DFT results

revPBE predicts that BaFCl in P4/nmm has a direction-averaged hole mass mh (harmonic mean) of 1.956 m_0.
PBEsol+U gives Ba2TiSnO6 in P4/mmm (remark: doubtful) a direction-averaged hole mass mh (harmonic mean) of 1.082 m_0.
PBE gives Sc2InN3 in Immm (remark: doubtful) a direction-averaged hole mass mh (harmonic mean) of 0.589 m_0.
PBE predicts that GaAlAs2 in Cm has a direction-averaged hole mass mh (harmonic mean) of 0.169 m_0.
Measurements on ZnSe (zincblende, F-43m) find a hole mass of 0.6 m_e. BLYP+D3 predicts that wurtzite zinc selenide has a direction-averaged hole mass mh (harmonic mean) of 0.272 m_0.
PBEsol predicts that CsSnP in P63mc has a direction-averaged hole mass mh (harmonic mean) of 0.335 m_0.
LDA gives CuAu-ordered Ga2PAs in P-4m2 a direction-averaged hole mass mh (harmonic mean) of 0.141 m_0.
LDA gives Sn2Pb2SSe3 in Pm ((2+2) SL) a direction-averaged hole mass mh (harmonic mean) of 0.188 m_0.
AM05 predicts that Sn2GeSiO8 in I-4 (remark: doubtful) has a direction-averaged hole mass mh (harmonic mean) of 7.345 m_0.
r2SCAN predicts that cubic AlLaO3 in Pm-3m (remark: doubtful) has a direction-averaged hole mass mh (harmonic mean) of 0.913 m_0.
LDA predicts that Sc4AlInN6 in Pmmm ((1+1) SL) (remark: doubtful) has a direction-averaged hole mass mh (harmonic mean) of 0.436 m_0.
PBE predicts that Zn4S2TeSe in P-4m2 ((2+2) SL) has a direction-averaged hole mass mh (harmonic mean) of 0.326 m_0.
PBE predicts that CsLaHfZrO6 in Amm2 (2 + 2 superlattice) has a direction-averaged hole mass mh (harmonic mean) of 1.482 m_0.
PBE+D3(BJ) predicts that SnSiO4 in F-43m (remark: doubtful) has a direction-averaged hole mass mh (harmonic mean) of 2.510 m_0.
PBE predicts that BaSrHf2O6 in Fm-3m (remark: doubtful) has a direction-averaged hole mass mh (harmonic mean) of 1.261 m_0.
PBE predicts that STO in P4mm (remark: doubtful) has a direction-averaged hole mass mh (harmonic mean) of 1.224 m_0.